orthorhombic HfZrIr2W2 (space group #44)
functional: HSE12s
remark: doubtful: the cell and its end members may not have kept one structure
enthalpy of mixing ΔH_mix from the F-43m end members HfZrW4 and HfZrIr4: -88.55 meV atom⁻¹

rhombohedral HfZrIr3W (space group #160)
functional: DFT (PBEsol)
remark: doubtful: the cell and its end members may not have kept one structure
enthalpy of mixing ΔH_mix from the F-43m end members HfZrW4 and HfZrIr4: -102.2 meV atom⁻¹